{"formula": "WIrO4", "sg": "Cmmm", "case": "(010) surface, 13.4 Å film", "xc": "SevenNet-l3i5 (machine-learned potential)", "surface energy [J/m²]": 0.8}
{"formula": "PbSn2GeSi8", "sg": "Cm", "xc": "GGA-PBE", "remark": "doubtful: it includes the strain energy of another functional's geometry", "formation energy [eV per atom]": 0.2}
{"formula": "Fe-Ni compound Fe2Ni3", "sg": "C2/m", "case": "(100) face, thickness t = 7.1 Å", "xc": "GGA-PBEsol", "work function [eV]": 4.4}
{"formula": "Al3As2P", "sg": "Cc", "xc": "GGA-PBEsol", "mean distance from P to its 4 nearest neighbours [Å]": 2.379, "mean distance from As to its 4 nearest neighbours [Å]": 2.454}
{"formula": "Ag-Cu-Sn compound Ag3Cu3Sn2", "sg": "Pm", "case": "neutral missing Ag atom (VAg) (site 2 of 3), supercell of 32 atoms", "xc": "r²SCAN", "density of states within about 0.4 eV of the Fermi level [states/eV per atom]": 0.271}
{"formula": "Co-Ni-Cu compound CoNi2Cu3", "sg": "Pmmm", "xc": "GGA-PBEsol", "density of states within about 0.2 eV of the Fermi level [states/eV per atom]": 0.813, "spin polarisation near the Fermi level [%]": -55.04, "largest spin moment on one atom [μB]": 1.717}
{"formula": "MoSiC2", "sg": "P6_3mc", "case": "(11-20) face, thickness t = 4.7 Å", "xc": "r²SCAN", "calculated band gap [eV]": 0.0}
{"formula": "SrNi2Ge2", "sg": "I4/mmm", "case": "(101) surface, 3.8 Å film", "xc": "GGA-PBEsol", "work function [eV]": 4.5}